Formula; Space group; Case; Method; Remark; Result
tetragonal Cd1 Se4 Si1 Tl2; I-42m, #121; -; PET-OMat-S (machine-learned potential); -; "Hill-averaged shear modulus G_H 7.59 GPa; VRH-averaged elastic modulus E 20.56 GPa; c11 34.96 GPa; c12 15.17 GPa; c13 13.09 GPa; c33 67.42 GPa"
orthorhombic ordered W0.75Mo0.25; Cmcm, #63; -; r²SCAN; -; "crystal density 16.97 g/cm3; average nearest-neighbor distance 2.738 Å; cell length a 6.331 Å; unit-cell parameter b 8.957 Å; lattice parameter c 4.470 Å; W-site bond distance averaged over the first neighbor shell 2.825 Å"
trigonal As3 Ga2 In2 P1; P3m1, #156; under 4 GPa pressure; HSE; -; ΔV/V -5.278 %
rhombohedral H2 Hf1 Se1; R3m, #160; -1.5% biaxial strain parallel to (0001); GGA-PBEsol; -; cell volume per atom 11 A^3/atom
rhombohedral Cd4 Mg1 S2 Te3; R3m, #160; -; PET-MAD-S 1.6 (machine-learned potential); -; cell volume per atom 31 A^3/atom
trigonal Hf1 N3 Ru1 Zr1; P3m1, #156; -; LDA; doubtful: it includes the strain energy of another functional's geometry; E_f -1.4 eV per atom
monoclinic Ge1 La4 O18 Si1 Ti4; Cm, #8; -; MACE-MPA-0 (machine-learned potential); doubtful: the cell and its end members may not have kept one structure; mixing energy relative to La2Ti2SiO9 and La2Ti2GeO9 in the C2/m structure -0.479 meV atom⁻¹
Li2GaRhO4; P2/m; -; DD-r2SCANH; -; calculated minimum vertical band gap 4.270 eV
trigonal Ge1 Hf1 O6 Sn1; P312, #149; -; RPA@r2SCAN; -; E_f -2.4 eV per atom
orthorhombic Al2 Rh1; Pmmm, #47; in the Al2Cu lattice; HSE; doubtful: it relaxed to a cell whose proportions differ from the given one's by over 8%; calculated energy band gap 0.0 eV
tetragonal Ir1 Ta2 W2; I4/mmm, #139; -; PET-OMat-S (machine-learned potential); -; bulk modulus 259 GPa
hexagonal Ag1 Ba2 Cu1 P2; P-6m2, #187; -; GGA-PBEsol; without LO-TO splitting; highest-frequency Γ mode without LO–TO splitting 264 1/cm